First-principles data

[r2SCAN with semicore states] a-InGaZnO4 (low density, 5.24 g/cc), O atom (bonded to 1 Ga and 2 Zn at 1.82 to 1.96 Å), defect-free, quenched sample 7 (remark: such values missed their lab check; a learned potential made the glass): ¹⁷O C_Q = 3.60 MHz
[DFT (r2SCAN)] interstitial Rh in amorphous SiO2, charge -1, Fermi level at mid-gap, mean over cells' lowest sites (remark: not checked against measurements; a learned potential made the glass): formation energy with μ_Rh = E(bulk Rh) = 5.07 eV, incorporation energy relative to an isolated Rh atom = -0.34 eV
[DFT (r2SCAN)] a-In–Ga–Zn–O with cation ratio In:Ga:Zn = 2:1:3, Zn atom (bonded to 4 O; 3.48 Å from the defect) (the lower in shift of 2 such) at an O vacancy (charge 0; the missing O was bonded to 2 In and 1 Zn; nearest metals Zn at 1.7 Å, In at 1.9 Å, In at 2.1 Å, In at 3.3 Å and Zn at 3.5 Å) (remark: not checked against measurements; a learned potential made the glass; it may ionize in a larger cell; with the core hole its sign may differ): initial-state contribution to the Zn 1s binding energy shift from the average over Zn atoms in the defect-free film = 0.18 eV, Zn 1s binding energy shift without final-state effects, relative to the same atom in the absence of the defect = 0.05 eV
[DFT (LDA)] wurtzite-structure AlN with 33.3% of its cation sites occupied by Sc, (0001) film at -1% biaxial strain, one quasi-random Al32Sc16N48 cell (remark: not checked against measurements): lattice constant a = 3.213 angstrom, c lattice parameter = 4.990 angstrom
[ωB97M-V//ωB97X-D3(BJ)] gas-phase dissociation SiF2(OMe)⁻ → SiF2 + OCH3⁻ (remark: not checked against measurements): ΔE of dissociation at 0 K = 3.33 eV
[rev-vdW-DF2] substitutional Al at a lattice site 2.0 Å below the ferromagnetic Ni(111) surface: perpendicular height of aluminum measured from the outermost atoms of the clean surface = -1.97 angstrom, Δr(Al) relative to the lattice site = 0.02 angstrom, shortest d(Al–Ni) = 2.47 angstrom, Bader charge on Al = 1.97 e, change in the slab's magnetic moment = -2.6 μB, maximum displacement of the host atoms = 0.04 angstrom
[transition-state theory on optB88-vdW//r2SCAN+rVV10] bare Cu(111), reaction Ru(tmm)(CO)3 → Ru(tmm)(CO)2* + CO* (Ru(tmm)(CO)3 = tricarbonyl(trimethylenemethane)ruthenium) at a full inhibitor layer of benzenethiol (bound by PhSH → C6H5S* + ½ H2; 5.4 per nm²), 1.48 nm² cell, gas at 10 Pa (remark: not checked against measurements; a surface atom is drawn up, over an unknown barrier; from a constrained structure, not a true saddle; with estimated vibrations): Arrhenius activation energy referenced to the adsorbed state at 250 °C = 2.65 eV, decadic logarithm of the rate coefficient in s⁻¹ for reaction out of the adsorbed state at 250 °C = -12.5, log10 of the fraction of impinging molecules that react at 250 °C = -25.9
[r2SCAN+rVV10 on rescaled rev-vdW-DF2 geometries] H diffusion into the Mo(110) surface, the most weakly bound atom of an adsorbed layer of 14.3 H atoms/nm² (8 per cell), with the others left on the surface, from its most stable site up to 2.15 Å deep to that 2.15 to 4.3 Å deep (remark: not checked against measurements): overall energy barrier without zero-point correction = 0.46 eV